Simulation summary

Compound & Case & Method & Remark & Segregation energy from the film's middle (negative if favorable) [eV per Dy] \\
\hline
isolated slab with 6 metal-atom layers built from bulk ferroelectric Pca21 HfO₂ in the (001) orientation & polarization along c, 1×2 surface cell, positive and negative polar surfaces bearing 2 OH⁻ and 2 H⁺ respectively, Dy-doped (2 on Hf sites, with 1 O vacancy, per 52 Å² cell), dopants in the surface cation layer on the positive side & one-shot HSE06 on r²SCAN+rVV10 orbitals and geometries & the same calculation in r2SCAN+rVV10 missed its lab check; includes a lasting rearrangement of the host; the doped film is only metastable with the dopants in the middle & -0.097 \\